DFT results

Crystal & Space group & Case & Theory & Remark & Surface energy [J/m²] \\
\hline
MnP-type PtSi & - & (001) face, 9.0 Å thick film & PW91 & - & 1.54 \\
beta′-AgCd & - & (110) face, 11.7 Å thick film & SevenNet-0 (machine-learned potential) & - & 0.59 \\
TaNbWC$_3$ & I4mm & (110) face, 6.6 Å thick film & PBE & doubtful: it includes the strain energy of another functional's geometry & 1.35 \\
Ti3Cu2Al & Pmmn & (010) surface, 8.3 Å film & r2SCAN & doubtful: it includes the strain energy of another functional's geometry & 2.14 \\
YCoC$_2$ & Amm2 & (010) face, 4.5 Å thick film & r2SCAN & doubtful: it includes the strain energy of another functional's geometry & 2.39 \\
NaCl-type SnSe & - & (110) face, 18.9 Å thick film & WC & doubtful: it includes the strain energy of another functional's geometry & 0.42 \\
GaAlN2 & P3m1 & (11-20) surface, 9.5 Å film & PET-MAD-S 1.6 (machine-learned potential) & - & 2.18 \\
2H-CuInO$_2$ & P6$_3$/mmc & (11$\bar{2}$0) face, 6.7 Å thick film & MACE-MPA-0+D3(BJ) (machine-learned potential) & - & 1.09 \\
Ga$_2$GeSiO$_7$ & Cm & (010) face, 12.2 Å thick film & r2SCAN+D3(BJ) & - & 1.70 \\
W$_4$Mo & C2/m & (100) face, 19.3 Å thick film & EAM (force field) & - & 3.10 \\
MgAg & Pm-3m & (110) surface, 6.9 Å film & EAM (force field) & - & 0.66 \\
wurtzite InN & P63mc & (10-10) surface, 12.4 Å film & r2SCAN & doubtful: it includes the strain energy of another functional's geometry & 1.39 \\